Simulation summary

1. Cu2O(100) with 5.6×10¹⁴ cm⁻² bridging OH (copper native oxide model), bis(ethylcyclopentadienyl)ruthenium adsorbed, lateral cell area: 1.43 nm²: r2SCAN+rVV10 shortest H–Cu distance between the molecule and the surface (H in the molecule, Cu in the surface) 2.47 Å, sum of the Bader net atomic charges over the adsorbed molecule 0.00 e
2. bare (111) face of copper, (tert-butyl)(dimethylamino)dimethylsilane adsorbed, lateral cell area: 0.88 nm²: r2SCAN+rVV10 shortest H–Cu distance between the molecule and the surface (H in the molecule, Cu in the surface) 2.23 Å, sum of the Bader net atomic charges over the adsorbed molecule 0.02 e